Simulation summary

Formula & Symmetry & System & Method & Result \\
\hline
NaCl-type HfC & - & dilute Cr dopant & DFT (r2SCAN) & Hf-site substitutional solution enthalpy of Cr 1.30 eV; heat of solution of chromium on the hafnium sublattice at the solubility limit 1.30 eV; volume change per Cr atom substituting for Hf -5.1 Å^3; binding energy E$_{bind}$ of the Cr–vacancy pair (Cr on the Hf sublattice) 0.66 eV \\
RuO$_2$ & I4/m & - & DFT (r2SCAN) & net spin moment 0.00 Bohr magnetons per atom \\
NdBi11SbOSe7 & Cm & - & DFT (r2SCAN) & formation energy per atom -0.53 eV/atom \\
Fe2CoAl8 & C2/m & (11-2) surface & DFT (r2SCAN) & specific surface energy 1.54 J m-2 \\